Simulation summary

HSE06 run on intermetallic PdCuSn6 in #148 finished: formation enthalpy = -0.03 eV/atom
PBEsol run on cobalt ruthenium nickel silicide Co3RuNi4Si4 in #9 finished: formation enthalpy = -0.55 eV/atom